Computed values

Hf2V3Fe in No. 166
functional: DFT (r2SCAN)
D(E) averaged from about 0.2 eV below to about 0.2 eV above EF: 0.941 states/eV per atom